GaPd<sub>2</sub>Sr in Pmmn, #59
functional: r²SCAN
electronic density of states near the Fermi level (within about 0.4 eV): 0.331 states/eV per atom

RbClF in I4/mmm
functional: vdW-DF-cx
CBM effective mass: 1.78 m₀

Au<sub>3</sub>Hf<sub>2</sub> in P4/nmm, #129, (101) surface, 10.2 Å film
functional: PBEsol
specific surface energy: 2.14 J/m^2

Pt<sub>7</sub>CuBa<sub>4</sub> in C222<sub>1</sub>, #20, middle pair
functional: r²SCAN
minimum Cu–Cu separation: 4.898 Å

CaTa2O6 in C2/m, (010) surface, 7.6 Å film
functional: PBEsol
ionization potential (IP): 6.54 eV

MnCoGa in I4mm, (100) surface, 7.4 Å film
functional: MACE-MPA-0 (machine-learned potential)
specific surface energy: 1.94 J/m^2

AlAgYCa in F-43m, #216, (110) surface, 5.1 Å film
functional: r²SCAN
specific surface energy: 0.83 J/m^2

In<sub>2</sub>ZnPd<sub>8</sub> in C2/m, #12, (110) surface, 7.8 Å film
functional: r²SCAN
mean nearest-neighbour distance: 2.643 Å
slab thickness d between the centres of the outermost atoms: 7.103 Å
smallest interatomic separation: 2.559 Å

AuAg2 in Immm, (100) surface, 8.5 Å film
functional: WC
remark: doubtful
electronic density of states near the Fermi level (within about 0.2 eV): 0.299 states/eV per atom

LuB<sub>2</sub>C in Pbam, #55, neutral carbon-on-boron antisite (next to 2 B and 1 C), 32-atom cell
functional: r²SCAN
electronic density of states near the Fermi level (within about 0.4 eV): 0.177 states/eV per atom

CuCNSe in R3m
functional: PBEsol
atomic volume: 19.1 A^3/atom

InCu<sub>2</sub>Sc<sub>2</sub> in P4/mbm, #127, copper-site platinum, 1 in 12
functional: r²SCAN
lattice parameter a: 7.263 Å
unit-cell parameter c: 3.413 Å
average distance from the dopant site to its 9 nearest neighbors: 2.759 Å
relative change in volume per atom: 0.495 %

NiPt<sub>3</sub>Co<sub>3</sub> in R3m, #160, (11-20) surface, 4.0 Å film
functional: PBEsol
net magnetization: 1.14 μB/atom

purple plague (Al<sub>2</sub>Au) in Fm-3m, #225, aluminum-site platinum, 1 in 16
functional: r²SCAN
lattice parameter a: 6.013 Å
average distance from the dopant site to its 4 nearest neighbors: 2.723 Å
relative change in volume per atom: 0.385 %

Nb3In in Pm-3n, Cu substituting for Nb, 1 in 24
functional: r²SCAN
substitution energy E<sub>sub</sub>: 0.34 eV

Cd<sub>5</sub>Zn<sub>3</sub>SeTe<sub>7</sub> in Pmm2, #25
functional: SevenNet-0 (machine-learned potential)
incompressibility: 37 GPa